Compound, Symmetry, System, Theory, Remark, Mean electron effective mass [electron masses], expt.
monoclinic GeCl3F3Si, C2/m, at p = 1 GPa, HSE06+D3, -, 0.79, -
pyrochlore-type lanthanum zirconium oxide, -, -, r2SCAN meta-GGA, -, 1.09, -
α-cristobalite SiO2, P41212, -, vdW-DF-cx, -, 0.57, "SiO2 (amorphous): electron mass 0.5 m_e (film, tunnelling effective mass, thermally grown thin oxide, Fowler-Nordheim tunnelling)"
h-tungstic oxide, P6/mmm, ε_biax = +1% in the (11-20) plane, DFT-LDA, -, 0.22, "unstrained WO3 (P21/c): electron mass 0.9 m_e (298 K, approximate value)"
tetragonal Au2ZnO4, I4_1/a, -, r2SCAN meta-GGA, -, 1.40, -
Ca3SeTe2, P-3m1, -, r2SCAN meta-GGA, -, 0.38, -
monoclinic Mg4S2I3Br, Cm, -, EV93, doubtful, 0.46, -
LaCdPS, R-3m, -, r2SCAN meta-GGA, -, 0.21, -
orthorhombic Al2SiO5, Pnnm, +5.4% [100]/[001] shear strain, r2SCAN meta-GGA, doubtful: the differences between the cells may be largely numerical noise or rounding, 0.46, -
trigonal LaLiCdAs2, P3m1, ε_biax = +1.5% in the (0001) plane, WC, doubtful, 0.15, -
rhombohedral CdSiCl6, R-3, -, DFT (PBEsol), -, 0.45, -
tetragonal Cs2K3AuO2Te, P-4m2, -, HISS, -, 1.02, -
CaBiO3, R-3, -, r2SCAN+D3(BJ), -, 0.46, -
orthorhombic C2H6Te2, P2_12_12_1, -, r2SCAN+rVV10, -, 1.00, -
hexagonal Ne (neon), P6_3/mmc, -, HSEsol, -, 0.76, "Ne (solid, Fm-3m): electron mass 0.5 m_e (from Wannier series of CH3I impurity, impurity exciton spectra)"
monoclinic C7H4Cl2O, P2_1, ε_biax = +3% in the (001) plane, r2SCAN+D3(BJ), doubtful: the result may have an error that comes from the set-up or the analysis, 3.88, -
orthorhombic Li2MgCl2Br2, Cmmm, -, DFT-LDA, -, 0.31, -
monoclinic CuNb2O6 (copper(II) niobate), C2/m, -, TASK, not the ground state; doubtful, 2.93, -
Hf2Sn3Se10, P-3m1, -, r2SCAN+D3(BJ), -, 0.40, -
tetragonal Zn2SeO, P-4m2, -, MVS, -, 0.18, -
triclinic C6H8O4, P-1, -, r2SCAN+rVV10, doubtful, 3.42, -
monoclinic C10H24P2O4, C2/m, -, DFT-LDA, -, 1.96, -
monoclinic C6H10O6, C2, at p = 6 GPa, HSE06+D3, doubtful, 5.26, -
triclinic C16H11ClO, P1, +1.5% axial strain in the [010] direction, r2SCAN+D3(BJ), doubtful: the cell may not be fully relaxed, 5.86, -